{"compound": "Ga₃Zn₇", "space_group": "No. 2", "system": "neutral antisite Zn on the Ga sublattice (10-fold site), supercell of 30 atoms", "method": "N12", "density of states within about 0.4 eV of the Fermi energy [states/eV per atom]": 0.271}
{"compound": "ScNi6P4", "space_group": "P-6m2", "system": "neutral Sc-on-Ni antisite (4-fold site), 33-atom cell", "method": "r2SCAN meta-GGA", "density of states within about 0.4 eV of the Fermi energy [states/eV per atom]": 0.480}
{"compound": "AlCa₅Ga₂", "space_group": "No. 69", "method": "HISS", "density of states within about 0.4 eV of the Fermi energy [states/eV per atom]": 0.507}
{"compound": "Al₉CoMo₂", "space_group": "No. 1", "method": "HSE06 hybrid DFT", "density of states within about 0.4 eV of the Fermi energy [states/eV per atom]": 0.300}
{"compound": "BaSi₆", "space_group": "No. 63", "system": "Ga substitutional on Si (site 2 of 3), substituted fraction x = 1/36", "method": "DFT (PBEsol)", "density of states within about 0.4 eV of the Fermi energy [states/eV per atom]": 0.307}
{"compound": "NpSbTe", "space_group": "No. 129", "system": "neutral vacant Te site, supercell of 24 atoms", "method": "PBEsol+SOC", "density of states within about 0.4 eV of the Fermi energy [states/eV per atom]": 1.998, "cell spin magnetic moment [μ_B]": 28.52, "largest local spin magnetic moment μ_spin [μ_B]": 3.506, "maximum absolute site-resolved orbital moment m_orb [μ_B]": 3.586}
{"compound": "PdSb₂Ti₆", "space_group": "No. 157", "method": "DFT-LDA", "density of states within about 0.4 eV of the Fermi energy [states/eV per atom]": 0.959}
{"compound": "NiSi₂", "space_group": "No. 139", "system": "ε_biaxial = -0.75%, strain plane (001)", "method": "DFT (PBEsol)", "density of states within about 0.4 eV of the Fermi energy [states/eV per atom]": 0.292}
{"compound": "AgCa₂Ga₃Pt₄", "space_group": "No. 115", "method": "BLYP", "density of states within about 0.4 eV of the Fermi energy [states/eV per atom]": 0.371}
{"compound": "FeNiPd₂", "space_group": "No. 10", "method": "DFT (PBEsol)", "density of states within about 0.4 eV of the Fermi energy [states/eV per atom]": 1.022, "spin polarization near the Fermi level [%]": -60.92, "largest local spin magnetic moment μ_spin [μ_B]": 3.007}
{"compound": "BFe₆Si₂", "space_group": "No. 157", "system": "neutral antisite Si on the Fe sublattice (14-fold site), supercell of 27 atoms", "method": "N12", "density of states within about 0.4 eV of the Fermi energy [states/eV per atom]": 0.785, "spin polarization near the Fermi level [%]": -44.97, "cell spin magnetic moment [μ_B]": 30.5, "largest local spin magnetic moment μ_spin [μ_B]": 2.081}
{"compound": "Fe₃Hf₂Mo", "space_group": "No. 166", "system": "neutral vacant Mo site, supercell of 24 atoms", "method": "HSE06 hybrid DFT", "remark": "not the ground state", "density of states within about 0.4 eV of the Fermi energy [states/eV per atom]": 0.467, "spin polarization near the Fermi level [%]": 7.77, "cell spin magnetic moment [μ_B]": 23.81, "largest local spin magnetic moment μ_spin [μ_B]": 2.993}
{"compound": "Co₃Ir₃NbW", "space_group": "No. 38", "system": "Mn substitutional on Co (site 2 of 2), substituted fraction x = 1/12", "method": "r²SCAN+rVV10", "density of states within about 0.4 eV of the Fermi energy [states/eV per atom]": 0.535, "spin polarization near the Fermi level [%]": -19.59, "cell spin magnetic moment [μ_B]": 13.5, "largest local spin magnetic moment μ_spin [μ_B]": 3.296}
{"compound": "InLa₂Pt₃Si₄", "space_group": "No. 21", "method": "HSE06 hybrid DFT", "density of states within about 0.4 eV of the Fermi energy [states/eV per atom]": 0.255}
{"compound": "ordered TiTa₀.₇₅Nb₀.₂₅C₂", "space_group": "No. 12", "system": "P substitutional on C (site 2 of 4), P doping level: 12.5%", "method": "DFT (PBEsol)", "density of states within about 0.4 eV of the Fermi energy [states/eV per atom]": 0.352}
{"compound": "D03 Fe₃Ge", "system": "Pt substitutional on Ge, substituted fraction x = 1/8", "method": "DFT (PBEsol)", "density of states within about 0.4 eV of the Fermi energy [states/eV per atom]": 0.926, "spin polarization near the Fermi level [%]": -12.40, "largest local spin magnetic moment μ_spin [μ_B]": 2.546}
{"compound": "AsBi₂TeY₄", "space_group": "No. 10", "method": "EV93", "density of states within about 0.4 eV of the Fermi energy [states/eV per atom]": 0.318}
{"compound": "La₆NiSn₂", "space_group": "No. 225", "method": "r2SCAN meta-GGA", "density of states within about 0.4 eV of the Fermi energy [states/eV per atom]": 1.000}
{"compound": "Cu₂Ir₃", "space_group": "No. 166", "system": "Fe substitutional on Ir (next to 6 Cu and 6 Ir), substituted fraction x = 1/21", "method": "BEEF-vdW", "density of states within about 0.4 eV of the Fermi energy [states/eV per atom]": 0.871, "spin polarization near the Fermi level [%]": -4.22, "cell spin magnetic moment [μ_B]": 3.99, "largest local spin magnetic moment μ_spin [μ_B]": 2.684}
{"compound": "Au₂Cu₂SbSn", "space_group": "No. 107", "system": "neutral vacant Au site (next to 1 Au, 4 Cu, 4 Sb and 1 Sn), supercell of 30 atoms", "method": "r2SCAN meta-GGA", "density of states within about 0.4 eV of the Fermi energy [states/eV per atom]": 0.330}
{"compound": "CoFeN₂", "space_group": "No. 115", "method": "DFT (PBEsol)", "density of states within about 0.4 eV of the Fermi energy [states/eV per atom]": 0.604, "energy relative to the composition-weighted average of CoN and FeN in their F-43m forms [meV atom⁻¹]": -23.18}
{"compound": "GaRu₂Y₅", "space_group": "No. 69", "system": "Cd substitutional on Ga, substituted fraction x = 1/4", "method": "GAM", "density of states within about 0.4 eV of the Fermi energy [states/eV per atom]": 0.843}
{"compound": "As₂In₆NPSb₂", "space_group": "No. 8", "method": "r2SCAN meta-GGA", "density of states within about 0.4 eV of the Fermi energy [states/eV per atom]": 0.117, "energy relative to the composition-weighted average of In₆NP₃As₂ and In₆NSb₃As₂ in their Cm forms [meV atom⁻¹]": 9.219}
{"compound": "BaIr2BAs", "space_group": "I4mm", "system": "P substituting for As, 1 in 5", "method": "HSE06 hybrid DFT", "density of states within about 0.4 eV of the Fermi energy [states/eV per atom]": 0.224}